DFT results

rev-vdW-DF2 gives the (010) surface of Ti4W in P21/m (4.6 Å film) a DOS within ~0.2 eV of E_F of 1.881 states/eV per atom.

HSE predicts that the (010) surface of CuGe2As3 in Imm2 (17.7 Å film) has a DOS within ~0.2 eV of E_F of 0.107 states/eV per atom.

TM gives the (100) surface of LaAuN in P4/nmm (5.5 Å film) a DOS within ~0.2 eV of E_F of 0.324 states/eV per atom.

r²SCAN predicts that CsPdTe in C2/m has a DOS within ~0.2 eV of E_F of 0.295 states/eV per atom.